Calculated properties

At the ωB97M-V//ωB97X-D3(BJ) level, the gas-phase protolysis MoOCl2F2 + HF → MoOClF3 + HCl (remark: this method missed its lab check on activation energies) shows an activation enthalpy at 298 K (from separated reactants, singlet path) of 19.3 kJ/mol.